Simulation summary

With transition-state theory on ωB97M-V//r2SCAN+rVV10, we obtain for the reaction Hf(NMe2)4 → HfC8H24N4(H)* (in which the surface's O-H bond parts, with what it took from the surface in brackets; Hf(NMe2)4 = tetrakis(dimethylamido)hafnium) at a full inhibitor layer of 1,2-ethanedithiol (bound by ethanedithiol + OH* → C2H5S2* + H2O; 3.3 per nm²), less one molecule per cell, on a-HfO2 with a surface OH coverage of 6.7 per nm² (1.19 nm² slab cell, gas phase at 10 Pa) (remark: not checked against measurements; from a constrained structure, not a true saddle; one patch of a glass that a learned potential made; the product can fall back, so it assumes a further step that takes 1 s; with estimated vibrations) a log10(net TOF / s⁻¹) at 150 °C, without competing reactions of 0.4, a log10(net TOF / s⁻¹) at 250 °C, without competing reactions of -3.6 and a log10(net TOF / s⁻¹) at 350 °C, without competing reactions of -6.4.

Calculations on the reaction [C5H14NSi]* + Hf(NMe2)4 → NMe2* + [C5H14NSi]Hf(NMe2)3* (Hf(NMe2)4 = tetrakis(dimethylamido)hafnium) at a full inhibitor layer of (dimethylamino)trimethylsilane (bound by SiMe3(NMe2) → SiC5H14N* + ½ H2; 2.2 per nm²) on clean ruthenium (10-10) surface (0.92 nm² slab cell, gas phase at 10 Pa) with transition-state theory on r2SCAN+rVV10 (remark: not checked against measurements; a structure isn't fully relaxed; crowded by its periodic images; from a constrained structure, not a true saddle; its electronic state is in doubt; r2SCAN+rVV10's magnetism here may be an artefact; the final products' energy is unknown; with estimated vibrations) yield a log10(net TOF / s⁻¹) at 150 °C, without competing reactions of -35.8, a log10(net TOF / s⁻¹) at 250 °C, without competing reactions of -30.3 and a log10(net TOF / s⁻¹) at 350 °C, without competing reactions of -26.5.

Calculations on the reaction Ru(cymene)(chd) → Ru(cymene)* + chd* (Ru(cymene)(chd) = (1,3-cyclohexadiene)(p-cymene)ruthenium) at a full inhibitor layer of aniline (bound by aniline → C6H6N* + ½ H2; 4.5 per nm²), less one molecule per cell, on TiN(100) (clean surface) (1.78 nm² slab cell, gas phase at 10 Pa) with transition-state theory on r2SCAN+rVV10 (remark: not checked against measurements; a structure isn't fully relaxed; from a constrained structure, not a true saddle; its electronic state is in doubt; the final products' energy is unknown; the inhibitors move aside, over an unknown barrier; with estimated vibrations) yield a log10(net TOF / s⁻¹) at 150 °C, without competing reactions of -58.9, a log10(net TOF / s⁻¹) at 250 °C, without competing reactions of -48.1 and a log10(net TOF / s⁻¹) at 350 °C, without competing reactions of -40.8.

Calculations on the reaction Mo(CO)6 → Mo(CO)5* + CO* (and then CO leaves to the gas) on Cu(100)(c(2×2))-Cl with Cl at θ = 0.5 in hollow sites of fourfold coordination (1.01 nm² slab cell, gas phase at 10 Pa) with transition-state theory on optB88-vdW//r2SCAN+rVV10 (remark: r2SCAN+rVV10 missed its lab check on sticking probabilities; an upper limit) yield a log10(net TOF / s⁻¹) at 150 °C, without competing reactions of -10.8, a log10(net TOF / s⁻¹) at 250 °C, without competing reactions of -8.6, a log10(net TOF / s⁻¹) at 350 °C, without competing reactions of -7.1 and a log10(net TOF / s⁻¹) at 450 °C, without competing reactions of -6.0.

With transition-state theory on HSE06-D3(BJ)//r2SCAN+rVV10, we obtain for the reaction Ru(tmm)(CO)3 → Ru(tmm)(CO)2* + CO (Ru(tmm)(CO)3 = tricarbonyl(trimethylenemethane)ruthenium) at a full inhibitor layer of 1,3-diisopropylimidazol-2-ylidene (bound by IiPr + H* → C9H17N2*; 0.7 per nm²) on amorphous SiO2 with 4.1 OH per nm² (1.45 nm² cell, gas at 10 Pa) (remark: not checked against measurements; an unconfirmed saddle; one patch of a glass that a learned potential made; the slab has a lower form; with estimated vibrations) a log10(net TOF / s⁻¹) at 150 °C, without competing reactions of -15.5, a log10(net TOF / s⁻¹) at 250 °C, without competing reactions of -12.9 and a log10(net TOF / s⁻¹) at 350 °C, without competing reactions of -11.0.